According to DFT (PBEsol), BaMnO₆SnW (#216) has a volume per atom of 13.1 A^3/atom.